DFT results

Crystal	Case	Method	Minimum bond length from adsorbed-species nitrogen to surface rhodium [angstrom]	Intramolecular N–H bond length of the adsorbed species [angstrom]
NH3 adsorbed on Rh(111) precovered with 6.0 NH per nm²	1.01 nm² cell	rev-vdW-DF2	2.16	1.02